DFT results

At the r2SCAN + transition-state theory with r2SCAN vibrations level, Al₃Pt₂ (P-3m1) (0.2 at.% Al-rich) (remark: this method missed its lab check on diffusion in compounds; a lower path may exist) shows an activation energy for net-transport (non-tracer) diffusion of Pt in the basal plane at 300 °C of 2.80 eV, a log10 D of Pt (D in cm²/s, net transport, not tracer) at 100 °C, perpendicular to the c axis of -41.9, a log10 D of Pt (D in cm²/s, net transport, not tracer) at 300 °C, perpendicular to the c axis of -28.7, a log10 D of Pt (D in cm²/s, net transport, not tracer) at 400 °C, perpendicular to the c axis of -25.1, a pre-exponential factor of the net-transport (non-tracer) diffusion coefficient of Pt in the basal plane of 8e-05 cm²/s and an activation volume for net-transport (non-tracer) diffusion of Pt in the basal plane of 0.68 atomic volumes.